DFT results

- Ti8ON3 (C2/m), interstitial N: r2SCAN meta-GGA single-atom nitrogen binding energy in the host 3.61 eV, excess volume of the cell with one added N atom over the pristine cell 1.3 Å³, difference in total cell magnetic moment (with minus without one interstitial N atom) 0.00 μB
- CaLu2O4 (Pnma), interstitial N: r2SCAN meta-GGA single-atom nitrogen binding energy in the host -4.04 eV, excess volume of the cell with one added N atom over the pristine cell 13.5 Å³, difference in total cell magnetic moment (with minus without one interstitial N atom) 1 μB
- scandium silicide (Sc5Si3) (P6_3/mcm), N at an interstitial site (N_i): r2SCAN meta-GGA single-atom nitrogen binding energy in the host 3.74 eV, excess volume of the cell with one added N atom over the pristine cell -2.4 Å³, difference in total cell magnetic moment (with minus without one interstitial N atom) 0.00 μB
- Sb5 Sc6 Te1 (C2/m), N at an interstitial site (N_i): r²SCAN+rVV10 single-atom nitrogen binding energy in the host -0.06 eV, excess volume of the cell with one added N atom over the pristine cell 14.5 Å³, difference in total cell magnetic moment (with minus without one interstitial N atom) 0.00 μB
- MnFeCo6 (Amm2), interstitial N: r2SCAN meta-GGA single-atom nitrogen binding energy in the host -0.79 eV, excess volume of the cell with one added N atom over the pristine cell 6.8 Å³, difference in total cell magnetic moment (with minus without one interstitial N atom) -1.02 μB
- Ca-Mg-Ga compound CaMg4Ga2 (Cmmm), N at an interstitial site (N_i): r2SCAN meta-GGA single-atom nitrogen binding energy in the host 1.30 eV, excess volume of the cell with one added N atom over the pristine cell -0.8 Å³, difference in total cell magnetic moment (with minus without one interstitial N atom) 0.00 μB
- scandium platinum silicide (Sc3Pt7Si4) (C2/m), N at an interstitial site (N_i): r2SCAN meta-GGA single-atom nitrogen binding energy in the host -0.61 eV, excess volume of the cell with one added N atom over the pristine cell 6.6 Å³, difference in total cell magnetic moment (with minus without one interstitial N atom) 0.00 μB
- niobium nitride (Nb3N) (Pnma), N interstitial (N_i): r2SCAN meta-GGA single-atom nitrogen binding energy in the host 1.41 eV, excess volume of the cell with one added N atom over the pristine cell 2.1 Å³, difference in total cell magnetic moment (with minus without one interstitial N atom) 0.00 μB
- yttrium carbide (Y4C7) (P2_1/c), N at an interstitial site (N_i): r2SCAN meta-GGA single-atom nitrogen binding energy in the host 1.01 eV, excess volume of the cell with one added N atom over the pristine cell 5.5 Å³, difference in total cell magnetic moment (with minus without one interstitial N atom) 0.00 μB
- hafnium germanide (Hf3Ge2) (P4/mbm), N at an interstitial site (N_i): r2SCAN meta-GGA single-atom nitrogen binding energy in the host 2.86 eV, excess volume of the cell with one added N atom over the pristine cell 1.4 Å³, difference in total cell magnetic moment (with minus without one interstitial N atom) 0.00 μB
- hafnium copper silicide (Hf3Cu4Si2) (P-62m), N at an interstitial site (N_i): r2SCAN meta-GGA single-atom nitrogen binding energy in the host 1.02 eV, excess volume of the cell with one added N atom over the pristine cell 6.8 Å³, difference in total cell magnetic moment (with minus without one interstitial N atom) 0.00 μB
- molybdenum silicide (Mo2Si) (I4/mcm), N at an interstitial site (N_i): DFT (PBEsol) single-atom nitrogen binding energy in the host -0.43 eV, excess volume of the cell with one added N atom over the pristine cell 8.9 Å³, difference in total cell magnetic moment (with minus without one interstitial N atom) 0.00 μB